Calculated properties

formula  symmetry  system  theory  remark  result
stannite-type Cu2HgSnS4  -  Bi_Sn defect, on 1 of 4 sublattice sites  PBE+D3(BJ)  doubtful  net spin moment of the cell 0.006 μB; largest spin moment on one atom 0.001 μB
wurtzite boron phosphide  -  neutral Va_B defect, 36-atom supercell  LDA  doubtful  net spin moment of the cell 0.250 μB; largest spin moment on one atom 0.045 μB
CdZnTe2 (cadmium zinc telluride)  P3m1, #156  Bi_Cd defect, on 1 of 9 sublattice sites  HSE06  doubtful  net spin moment of the cell 0.999 μB
O3-type sodium cobalt oxide  -  neutral Va_Na defect, 28-atom supercell  PBE  -  net spin moment of the cell 0.999 μB; largest spin moment on one atom 0.129 μB
Mo4S5Se3  P3m1, #156  neutral Se_Mo defect (site 4 of 4), 36-atom supercell  PBE+D3(BJ)  doubtful  net spin moment of the cell 0.388 μB; largest spin moment on one atom 0.127 μB
AlBN2  P-4m2, #115  neutral Va_Al defect, 64-atom supercell  WC  -  net spin moment of the cell 1 μB; largest spin moment on one atom 0.220 μB
BiSbS3  -  Pb_Bi defect in a sheet, on 1 of 4 sublattice sites  PBE  doubtful: the moment doesn't fit the electron count, so bands are partly filled on this k-mesh  net spin moment of the cell 0.778 μB; largest spin moment on one atom 0.071 μB
Te6O11Br2  Cmcm, #63  neutral O_i defect, 38-atom supercell  PBE+D4  -  net spin moment of the cell 2 μB; largest spin moment on one atom 1.095 μB
AlGa3N4 (aluminum gallium nitride)  P3m1, #156  neutral Va_N defect (site 3 of 4), 32-atom supercell  PBEsol  doubtful  net spin moment of the cell 0.188 μB; largest spin moment on one atom 0.009 μB
GaAl5N6 (gallium aluminum nitride)  P31m, #157  O_N defect (site 3 of 3), x_O = 16.7%  r2SCAN  doubtful  net spin moment of the cell 0.352 μB; largest spin moment on one atom 0.018 μB
spinel cadmium chromium sulfide  Fd-3m, #227  neutral Va_S defect, 28-atom supercell  r2SCAN  -  net spin moment of the cell 24 μB; largest spin moment on one atom 2.860 μB
MgCdTe2 (magnesium cadmium telluride)  P3m1, #156  Bi_Te defect (next to 3 Cd and 1 Mg), on 1 of 18 sublattice sites  LDA  doubtful  net spin moment of the cell 0.445 μB; largest spin moment on one atom 0.073 μB
tausonite (STO)  -  neutral Va_Sr defect, 40-atom supercell  RPBE  doubtful  net spin moment of the cell 0.000 μB
Ni2HfTiO6 (nickel hafnium titanium oxide)  R3, #146  Fe_Ni defect (site 1 of 2), on 1 of 8 sublattice sites  PBEsol  doubtful  net spin moment of the cell 14 μB; largest spin moment on one atom 1.509 μB
InGaAl2O6  R3  neutral In vacancy, 40-atom cell  r2SCAN  -  net spin moment of the cell 3 μB; largest spin moment on one atom 0.549 μB
yttria  R-3c, #167  Ti_Y defect, on 1 of 12 sublattice sites  PBE  -  net spin moment of the cell 1 μB; largest spin moment on one atom 0.776 μB
InGa3Al2N6 (indium gallium aluminum nitride)  P3m1, #156  neutral Va_N defect (site 1 of 6), 36-atom supercell  PBE  doubtful  net spin moment of the cell 0.125 μB; largest spin moment on one atom 0.017 μB
nickel gallium sulfide  -  neutral Va_S defect (4-fold site) in a sheet, 28-atom supercell  PBE  -  net spin moment of the cell 4.002 μB; largest spin moment on one atom 1.146 μB
Ag2GaAlS4 (silver gallium aluminum sulfide)  I-4, #82  Co_Ga defect, on 1 of 5 sublattice sites  r2SCAN  -  net spin moment of the cell 4 μB; largest spin moment on one atom 2.493 μB
Mg2ZnO3 (magnesium zinc oxide)  Immm, #71  neutral Va_Zn defect, +1.5% biaxial strain in the (001) plane (cubic {110}), 30-atom supercell  PBEsol  -  net spin moment of the cell 1.985 μB; largest spin moment on one atom 0.155 μB
Sb3GaSe4Te2  -  Br substituting for Se (site 1 of 4) in a sheet, 1 in 8  PBE  doubtful  net spin moment of the cell 0.092 μB; largest spin moment on one atom 0.013 μB
BiSbSe2  P3m1, #156  neutral Se_Bi defect (site 2 of 3), 36-atom supercell  PBE0  doubtful  net spin moment of the cell 0.000 μB; largest spin moment on one atom 0.000 μB
WZ aluminum arsenide  -  neutral Va_Al defect, 36-atom supercell  PBEsol  doubtful  net spin moment of the cell 0.245 μB; largest spin moment on one atom 0.031 μB
ferroelectric sodium nitrite  -  P_O defect, on 1 of 16 sublattice sites  r2SCAN  -  net spin moment of the cell 1 μB; largest spin moment on one atom 0.233 μB
MgZnSe2 (magnesium zinc selenide)  R3m, #160  Bi_Se defect (next to 3 Mg and 1 Zn), on 1 of 14 sublattice sites  LDA  -  net spin moment of the cell 0.999 μB; largest spin moment on one atom 0.299 μB
gold monobromide  -  Se_Br defect in a sheet, on 1 of 18 sublattice sites  r2SCAN+D3(BJ)-ATM  doubtful: the moment doesn't fit the electron count, so bands are partly filled on this k-mesh  net spin moment of the cell 0.754 μB; largest spin moment on one atom 0.220 μB
GeHf5N8  Pm, #6  C_N defect (site 4 of 8), x_C = 12.5%  SCAN  -  net spin moment of the cell 1 μB; largest spin moment on one atom 0.395 μB
ferroelectric lithium tantalate  -  Zn_Li defect, on 1 of 8 sublattice sites  optB88-vdW  doubtful  net spin moment of the cell 0.035 μB; largest spin moment on one atom 0.007 μB
BST50  Pm, #6  neutral Va_O defect (site 3 of 4), 30-atom supercell  vdW-DF-cx  doubtful: the moment doesn't fit the electron count, so bands are partly filled on this k-mesh  net spin moment of the cell 0.905 μB; largest spin moment on one atom 0.222 μB
SrCa2F6  I4/mmm  In substituting for Ca, 25% In  r2SCAN  -  net spin moment of the cell 0.965 μB
chalcopyrite NaPN2  -  Ge_P defect, on 1 of 8 sublattice sites  PBEsol  -  net spin moment of the cell 0.927 μB; largest spin moment on one atom 0.057 μB
AlHf2VO8 (aluminum hafnium vanadium oxide)  I-4, #82  neutral Va_O defect (next to 1 V), 24-atom supercell  PBE  -  net spin moment of the cell 2 μB; largest spin moment on one atom 1.237 μB